DFT results

Ge5Si3 (P3m1), neutral Si monovacancy (site 1 of 3), supercell size: 32 atoms, chemical potential limit: Ge-rich / SevenNet-l3i5 (machine-learned potential) / ΔE_f 1.88 eV
Nb2CN (P-3m1), neutral C monovacancy, biaxially strained by +2% in the (0001) plane, cell of 36 atoms / PBEsol / mean outward displacement of first-shell atoms from the defect site 0.047 Å / largest displacement magnitude among host-lattice atoms 0.082 Å
Cd2SeSO8 (Pm), neutral O monovacancy (site 2 of 6), supercell size: 24 atoms / PBE / calculated largest gap near E_F 2.443 eV / calculated occupied-unoccupied gap 2.443 eV
SiSn (P3m1), Al dopant on a Si site (site 2 of 4), 6.25% Al-doped / LDA (remark: doubtful) / electronic density of states near the Fermi level (within about 0.4 eV) 0.127 states/eV per atom
Sn2TiSe6 (P-3m1), P dopant on a Se site (site 3 of 3), 1 of 24 replaced / r²SCAN+D3(BJ) (remark: doubtful: the moment doesn't fit the electron count, so bands are partly filled on this k-mesh) / net spin magnetisation per cell 0.785 Bohr magnetons / largest local spin magnetic moment μ_spin 0.205 Bohr magnetons
Ga4SbAs2P (P-42m) / GFN1-xTB (tight binding) / bulk modulus K 59 GPa
GaScN2 (R-3m), neutral Ga-on-Sc antisite, +1% biaxial strain in the (0001) plane (cubic {111}), 28-atom supercell / HSEsol / calculated largest gap near E_F 2.925 eV / calculated occupied-unoccupied gap 2.925 eV
VTiTa2O8 (Cm) / PBE / electronic density of states near the Fermi level (within about 0.4 eV) 0.316 states/eV per atom / spin polarization near E_F 56.29 % / largest local spin magnetic moment μ_spin 2.166 Bohr magnetons
HgSO4 (Pmn21), In dopant on a Hg site, 12.5% In-doped / PBEsol / calculated occupied-unoccupied gap 0.000 eV
Ru3OsP8 (C2/m) / PBEsol / E_f -0.68 eV per atom
TiNi3As4 (P-3m1) / PBE / electronic density of states near the Fermi level (within about 0.4 eV) 0.509 states/eV per atom
Si4CGe3 (P1), B dopant on a C site, 1 of 4 replaced / GFN1-xTB (tight binding) / electronic density of states near the Fermi level (within about 0.4 eV) 0.145 states/eV per atom
In2AlP2As (P3m1), (11-20) surface, 4.2 Å film / r²SCAN+D3(BJ) / ionization potential 5.75 eV
CuAu-ordered GaInP2 (P-4m2), neutral P monovacancy, supercell size: 32 atoms / PBE / mean outward displacement of first-shell atoms from the defect site -0.155 Å / largest displacement magnitude among host-lattice atoms 0.476 Å
pyrite-type ZnSe2 (Pa-3), (110)-oriented surface, film 4.4 angstroms in thickness / PBEsol / ionization potential 5.28 eV
Ca4PSbO (I4mm) / MACE-MPA-0 (machine-learned potential) / cell volume per atom 24.5 Å^3/atom
Al4InP5 (R3m) / HSE03 / calculated lowest direct bandgap 2.633 eV
2H-WTe2, sheet, 3 layers thick / r²SCAN / EA 3.70 eV
InGaPAs (P3m1), (11-20) surface, 8.1 Å film / PBEsol / specific surface energy 0.58 J m-2
FeMn (P4/mmm), (110)-oriented surface, film 3.4 angstroms in thickness / MEAM (force field) / specific surface energy 1.84 J m-2
β-Si3N4 (P63/m), (0001)-oriented surface, film 4.4 angstroms in thickness / SevenNet-0 (machine-learned potential) / specific surface energy 2.73 J m-2; vs experiment: Si3N4 (phase not stated): mean surface energy 1.8 J/m² (clean powder)
TiNi2O4 (Fd-3m), Al dopant on a Ti site, 25% Al-doped / PBE / calculated largest gap near E_F 0.923 eV / calculated occupied-unoccupied gap 0.000 eV
TiW4 (C2/m), (100) surface, 12.8 Å film / PBEsol / average distance from each atom to its closest neighbor 2.616 Å / z_max − z_min of the slab's atomic positions 11.17 Å / minimum atomic pair distance r_min 2.509 Å
SrGeMoO6 (P312) / PBE / hole effective mass (harmonic mean over directions) 2.551 mₑ / shear modulus (VRH average) 38.84 GPa / Hill Young's modulus E_H 102.7 GPa / C11 208.6 GPa / C12 113.5 GPa